First-principles data

At the r2SCAN+U level, F2MnO [P21/c] shows a mean electron effective mass of 4.30 electron masses.
At the r2SCAN+rVV10 level, Rb2TcS3 [C2/m] shows a mean electron effective mass of 1.70 electron masses.
At the r2SCAN+rVV10 level, BiCa5P2 [I4/mcm] shows a mean electron effective mass of 0.52 electron masses.